Computed values

According to EAM (force field), orthorhombic Ta4Pd in Fmmm, no. 69 (remark: doubtful: it relaxed to a cell whose proportions differ from the given one's by over 8%) has a Voigt–Reuss–Hill shear modulus of 55.37 GPa, an isotropic Young's modulus in the Voigt–Reuss–Hill (VRH) scheme of 150.6 GPa, a Poisson's ratio from the Hill-averaged bulk and shear moduli of 0.360, a longitudinal wave velocity of the polycrystalline aggregate of 4.031 km s⁻¹, an aggregate shear-wave velocity VS of 1.886 km s⁻¹ and a ΘD (elastic) of 242.5 K.
According to HSE06, orthorhombic RuCo2GeSi2 in Amm2, no. 38 (uniaxial [001] strain of -1%) has a magnetization M of 0.32 μB/atom.
At the LDA level, Mn3Fe2Pt in P3m1 (remark: not the ground state) shows a magnetization M of 2.39 μB/atom.
According to r²SCAN, Li2HgSnS2Te2 in P1 has a hole eff. mass (directional harmonic avg.) of 0.871 m0 and an energy relative to the Fmm2 ordering of 38.44 meV atom⁻¹.
According to TM, monoclinic KSbI4 in C2/m, no. 12 (+1.5% biaxial (100) strain at constant perpendicular cell length) has a theoretical band gap of 1.52 eV.
At the PBEsol level, orthorhombic Fe5PtPdNi in Amm2, no. 38 (biaxial ε∥ = -0.5%, (001) plane) shows a maximum distance from Pt to its first-shell neighbors of 2.610 Å and a perpendicular strain ε⊥ along the (001) normal of 0.684 %.
At the PBEsol level, rhombohedral AgTi4 in R-3m, no. 166 shows an elastic stiffness c33 of 214.1 GPa, an elastic stiffness c44 of 32.02 GPa, a Poisson's ratio from the Hill-averaged bulk and shear moduli of 0.380, a longitudinal wave velocity of the polycrystalline aggregate of 5.101 km s⁻¹, an aggregate shear-wave velocity VS of 2.244 km s⁻¹ and a ΘD (elastic) of 295.2 K.
At the r²SCAN level, tetragonal Ba2Al2O5 in P4/mmm, no. 123 (pressure: 10 GPa) (remark: doubtful) shows a hole eff. mass (directional harmonic avg.) of 1.006 m0.